amorphous SiO2 with 4.1 F per nm², etch step (*O)3SiF + HF(g) + HF(g) → (*O)2SiF2 + *OH + HF(g) (HF breaking the Si-O back bond, with a second HF as the proton's relay), at the Si that starts bonded to F at 1.56, O at 1.61, O at 1.62 and O at 1.64 Å, whose 1.64 Å bond breaks, 1.45 nm² cell
functional: RPBE//r2SCAN+rVV10
remark: not checked against measurements; one patch of a glass that a learned potential made; one site of one small amorphous model; the surface is metastable, as it has a lower form
energy of co-adsorption of both molecules prior to reaction (exothermic negative): 0.07 eV
energy of the separated products relative to the separated reactants: -1.25 eV
reaction energy E_rxn (separated reactants to separated products, best of the sites sampled): -1.31 eV
final-state energy relative to the separated reactants (products still adsorbed): -1.30 eV
desorption energy E_des of the volatile product: 0.05 eV